First-principles data

| formula | system | functional | remark | electron work function [eV] |
|---|---|---|---|---|
| CrCoS₂I₂ | 2D sheet | DFT-PBEsol | doubtful | 5.10 |